{"compound": "free pair of neutral neon and lanthanum atoms", "system": "lowest electronic state found, relative to the separate atoms", "method": "scalar-relativistic Hartree-Fock", "remark": "not checked against measurements", "E_int at R = 3 Å [eV]": 0.181}
{"compound": "1 ML H(fcc)/Ru(0001)", "system": "C atom (in C4HF6; bonded to 2 F and C) of reacted hexafluorobutadiene (turned into C4HF6 (with H from the slab, on Ru)), coverage 0.99 per nm²", "method": "PBEsol ΔSCF on r2SCAN+rVV10 geometries", "remark": "not checked against measurements; other products may be lower", "C 1s core-level shift relative to C bonded to 2 F and one C in gas-phase C4F6 after adding the work function of the adsorbate-free surface [eV]": -2.74}
{"compound": "dissociation of [WO2(C2H4NO2)(OH)2]⁻ into [WO3(C2H4NO2)(OH)]²⁻ and H⁺ in water", "system": "ligand, in any protonation state: glycinate", "method": "LC-ωPBE-D3(BJ)/SMD//B3LYP-D4 with no outer waters and a literature proton hydration energy", "remark": "the same calculation in ωB97M-V/SMD missed its lab check; the method's mean absolute error on like measurements is 4.1 log units", "acid dissociation constant (pKa) at 25 °C": 15.2}
{"compound": "amorphous hydrogenated silicon carbide (a-SiC:H) containing 42 at.% hydrogen (Si40C44H60 model)", "system": "one Ar atom, at one cell's bottleneck, centred 1.51 Å from the nearest atom of the undisturbed glass, closest contact Ar to H 2.16 Å", "method": "r2SCAN+rVV10", "remark": "the glass is a bond-switching model", "jump length across the barrier [Å]": 4.0, "largest shift in position of a glass atom from before to after the hop [Å]": 2.2, "ETS − E(shallower site) for that single hop at coarser settings [eV]": 0.28, "single-jump Ea from the more stable side (coarser settings) [eV]": 1.34}
{"compound": "Ir(111) (clean surface)", "system": "Ru atom (in C14H17Ru; bonded to 10 C) of the adsorbed product of the step Ru(EtCp)2 → C14H17Ru* + H* (Ru(EtCp)2 dissociates at a C-H bond of an ethyl's CH3), coverage 0.98 per nm²", "method": "PBEsol ΔSCF on r2SCAN+rVV10 geometries", "remark": "its lab check passed, but had no case like this; its calibration, in a metal, may not carry over; the product may have lower forms; a charge-transfer final state, so the main line may lie higher; less sure for a transition metal in a compound", "binding energy Eb of the ruthenium 3d5/2 level with respect to the Fermi energy after calibration to one experimental line [eV]": 280.05}
{"compound": "the gas-phase protolysis Al(CH3)2Cl + N2H4 → Al(NH2NH)(CH3)2 + HCl", "method": "PBE0-D3(BJ)//ωB97X-D3(BJ)", "enthalpy of reaction at 298 K [kJ mol⁻¹]": 75.0}
{"compound": "the gas-phase dissociative ionization e⁻ + HiPr-amd → CH3CHNHC(CH3)NCH(CH3)2 + CH3⁺ + 2 e⁻", "system": "parent molecule: N,N'-diisopropylacetamidine", "method": "PBE0-D3(BJ)//ωB97X-D3(BJ)", "thermochemical onset at 0 K [eV]": 13.31}
{"compound": "rhombohedral Y2Rh3Ge", "space_group": "No. 166", "system": "r2SCAN structure", "method": "r2SCAN", "resistivity–mean free path product for transport along a, constant-λ approximation [×10⁻¹⁶ Ω m²]": 20.1, "(ρ₀λ)_c, constant mean free path [×10⁻¹⁶ Ω m²]": 8.17, "ratio λ/⟨σ⟩ of mean free path to direction-averaged conductivity (constant λ) [×10⁻¹⁶ Ω m²]": 13.5}
{"compound": "O-vacancy defect near the interface of an amorphous HfO2 film on amorphous In3GaZn2O8", "system": "1.4 Å into the amorphous HfO2 from interface 2, total charge 0, reaction: the O vacancy + H2 → 2 H on its cations", "method": "r2SCAN+rVV10 + transition-state theory with a kT/h prefactor", "remark": "one path at one site in one model; the H2 is bound to the site; not checked against measurements", "log10 of the backward rate constant in s⁻¹, including ZPE correction, at 125 °C": -3.0, "log10 of the backward rate constant in s⁻¹, including ZPE correction, at 400 °C": 3.7}
{"compound": "gas-phase dissociative ionization e⁻ + n-C4F9 → n-C3F7⁺ + CF2 + 2 e⁻", "system": "parent molecule: nonafluorobutyl radical", "method": "ωB97M-V//ωB97X-D3(BJ)", "remark": "not checked against measurements", "thermochemical onset at 0 K [eV]": 11.19}
{"compound": "CHOH* dissociation to HCO* + H* on the NiAl(110) surface exposing both Al and Ni", "method": "harmonic transition-state theory on RPBE//rev-vdW-DF2", "decadic logarithm of the forward rate coefficient in s⁻¹ at 200 °C": 7.6, "decadic logarithm of the forward rate coefficient in s⁻¹ at 300 °C": 8.6, "decadic logarithm of the forward rate coefficient in s⁻¹ at 400 °C": 9.2, "log10 of the reverse rate constant in s⁻¹ at 300 °C, per site at unit coverages": 1.8}
{"compound": "vacuum-separated HfO2 (101) slab containing 8 cation planes and constructed from the nonpolar orthorhombic structure (space group Pbcn)", "system": "indexed on a 4.9 × 5.7 × 5.2 Å cell, bare", "method": "HSE06 on r2SCAN+rVV10 geometries", "remark": "not checked against measurements", "surface energy per unit area (mean of both faces) [J/m²]": 1.64, "energy above the bulk monoclinic (P21/c) polymorph [meV per cation]": 586.4, "parent-crystal ΔE vs. bulk monoclinic (P21/c) [meV per cation]": 65.5, "vacuum-level difference ΔE_vac between the two sides (absolute value) [eV]": 0.00}
{"compound": "gallium-doped wurtzite Al0.67Sc0.33N (16.7% of cation sites)", "system": "(0001) film at -2% biaxial strain, one quasi-random Al24Sc16Ga8N48 cell", "method": "LDA", "remark": "not checked against measurements", "√(C33^D/ρ) [km s⁻¹]": 8.48}
{"compound": "SiGe (F-43m) at 6.25% P occupancy of the Ge site (1.5×10²¹ P atoms per cm³)", "system": "ordered alloy, periodic array of neutral dopants, at the undoped r2SCAN lattice, no spin-orbit coupling", "method": "TASK on r2SCAN geometries", "remark": "the same calculation in HSE06 missed its lab check", "calculated host band gap change from the same number of free electrons alone (jellium countercharge, no dopant atoms) [eV]": -0.048}
{"compound": "rutile-structured TiO2 with Ti-site co-substitution of 2 In and 1 Mo per 8-f.u. supercell", "system": "lowest arrangement found, stress-free, space group Imm2, the ideal rutile cell's axes a ≤ b, single domain at 0 K and fixed strain", "method": "LDA", "remark": "the same calculation in r2SCAN+rVV10 missed its lab check; the cell is polar, so this may be a frozen ferroelectric's response; undoped rutile TiO2 comes out much too soft", "ΔD/(ε0 ΔE) along b between E = ±1 MV/cm": 57.9, "induced polarization along b at 1 MV/cm (stiffer sense) [μC/cm2]": 5.03, "energy storage density at 1 MV/cm along b, in the stiffer direction [J/cm³]": 2.44, "b-axis polarisation at 1 MV/cm relative to zero field (softer sense) [μC/cm2]": 5.05, "energy stored per unit volume in a 1 MV/cm field along the softer of the ±b directions [J/cm³]": 2.44}
{"compound": "cubic NaAu2", "space_group": "No. 227", "system": "r2SCAN structure", "method": "r2SCAN + Boltzmann transport with a constant mean free path", "remark": "this method missed its lab check; the bands' parts of the mean Hall coefficient nearly cancel, so unequal scattering could change even its sign", "ordinary RH (295 K, B → 0) [×10⁻¹⁰ m³/C]": -1.59}
{"compound": "fcc Cu Σ11 (113)[1-10] symmetric tilt GB with Co at the boundary", "system": "substituting for Cu, 3.14 solute atoms per nm²", "method": "PBEsol", "remark": "the solute's site lies off the boundary plane", "magnetic moment of the Co solute [μ_B]": 1.21}
{"compound": "cubic Ni", "space_group": "No. 225", "system": "atomic S_ads on the (111) face, unreconstructed, with the B step (close-packed, with a triangular microfacet), on the vicinal (332) surface with terraces 11.3 Å wide, one S per 7.3 Å of step, with S in the terrace's middle, in an hcp hollow, bonded to 3 Ni of the terrace", "method": "RPBE on rescaled PBEsol geometries", "local magnetic moment on S [μ_B]": 0.1}
{"compound": "aqueous complex formation ([Zn(H2O)6]^2+ + C6H4O2^2- = [Zn(C6H4O2)(H2O)4] + 2 H2O)", "system": "ligand, in any protonation state: catecholate", "method": "PBE0-D3(BJ)/SMD//B3LYP-D4 with 12 explicit outer waters", "remark": "the same calculation in ωB97M-V/SMD missed its lab check; the method's mean absolute error on like measurements is 2.2 log units", "log10 of the complex formation constant at 25 °C": 12.6}
{"compound": "gaseous SiCl(OMe)3⁻", "system": "doublet, anion of: chlorotrimethoxysilane", "method": "ωB97X-D3(BJ)", "remark": "the ion is at best metastable", "minimum Hirshfeld spin on an individual OCH₃ fragment": 0.04, "maximum Hirshfeld spin population on a single methoxide ligand": 0.10}
{"compound": "bixbyite-phase In2O3(111) after hydroxylation, with 3.4 OH/nm² in bridging positions", "system": "C atom (in CH3O3S; bonded to 3 H and S) of the adsorbed product of the step OH* + MeSO3H → O3SMe* + H2O, coverage 0.56 per nm²", "method": "HSE06 ΔSCF on r2SCAN+rVV10 geometries", "remark": "its lab check passed, but had no case like this; the product may have lower forms", "C 1s binding energy (referenced to the vacuum level of the adsorbate-free surface, calibrated to one measured line) [eV]": 290.92}
{"compound": "a-InGaZnO4 at a low density of 5.53 g/cm³", "system": "In atom (neighbours O at 2.05, 2.09, 2.13, 2.16 and 2.26 Å; nearest metal Ga at 3.25 Å; 4.47 Å from the defect) at an O vacancy (charge +1; the missing O was bonded to 2 In and 1 Ga; nearest metals Ga at 1.9 Å, In at 1.9 Å, In at 2.5 Å, Zn at 3.2 Å and In at 3.5 Å)", "method": "r2SCAN", "remark": "not checked against measurements; a learned potential made the glass; this method's Ga and In couplings were 30 to 70% too small in two measured radicals; the isotropic part lacks core polarization; this form is never the stable one in HSE06", "¹¹⁵In Fermi contact hyperfine coupling [MHz]": 84.9, "¹¹⁵In hyperfine coupling tensor principal component (smallest in magnitude) [MHz]": 81.7, "intermediate-magnitude principal value of the ¹¹⁵In hyperfine tensor [MHz]": 82.0, "largest-magnitude eigenvalue of the In-115 hyperfine matrix [MHz]": 91.1}
{"compound": "migration of the Rh self-interstitial along the Σ5 (310)[001] STGB in CsCl-type RhAl", "method": "PBEsol", "remark": "not checked against measurements; a path might leave an antisite behind; may depend on the cell's width", "ΔEm ([1-30]) [eV]": 4.08, "lowest activation energy for migration along the boundary minus that in the bulk [eV]": 1.42, "migration barrier in the easiest direction minus the bulk's, plus the segregation energy [eV]": -5.06}
{"compound": "AlN", "system": "missing nitrogen atom, in its lowest form at each charge", "method": "DD-r2SCAN", "remark": "not checked against measurements", "lowest of the three principal elastic dipole components, charge +1, Fermi level pinned to the VBM (positive = lattice dilation) [eV]": -3.7, "median eigenvalue of Pij for q = +1 and EF = Ev (positive = lattice expansion) [eV]": -3.7, "P_max(q = +1, EF = E_VBM), largest eigenvalue of the elastic dipole tensor (positive = expansion) [eV]": 4.8}